thermal ALD of Rh on Rh(111) from RhCl3, then NH3, then H2, doses: 10 Pa for 2 s then 100 Pa for 10 s then 100 Pa for 10 s, with 5 s purges / a mean-field microkinetic model on optB88-vdW//rev-vdW-DF2 (worse than guessing on published processes) (remark: this model missed its lab check; self-limited growth) / net number of Rh atoms deposited per unit area per cycle at 100 °C 0.92 atoms/nm² / net number of Rh atoms deposited per unit area per cycle at 200 °C 3.5 atoms/nm²
thermal ALD of RhSi on Si-terminated MnP-type RhSi(011) (axes b < a < c) from Rh(acac)3, then SiH4, then H2, doses: 10 Pa for 2 s then 100 Pa for 10 s then 100 Pa for 10 s, with 5 s purges, acac: acetylacetonate / a mean-field microkinetic model on r2SCAN+rVV10//rev-vdW-DF2 (worse than guessing on published processes) (remark: this model missed its lab check; growth from the precursor alone may be false; the model has no sink for the precursor's carbon, so any that stays limits growth; self-limited growth, with solid SiC favoured) / net number of Rh atoms deposited per unit area per cycle at 400 °C 2.1 atoms/nm² / net number of Si atoms deposited per unit area per cycle at 400 °C 2.8 atoms/nm²